{"formula": "W18FeS35", "sg": "P3m1", "xc": "r²SCAN+rVV10", "remark": "the magnetic order is undecided", "max. atomic moment [μB]": 3.27, "magnetization [T]": 0.05, "lowest energy among non-FM spin configurations, referenced to FM [meV per magnetic atom]": 0.0}
{"formula": "LiC32O4N2H33", "sg": "P1", "case": "(01-1) face", "xc": "r²SCAN+D4", "E_surf [J/m2]": 0.12}